Simulation summary

* Cs2FCl in R-3m, #166: r²SCAN+rVV10 calculated bandgap 5.5 eV
* Cs2Ga2BiAsO in Cm, #8: r2SCAN formation enthalpy -0.9 eV atom⁻¹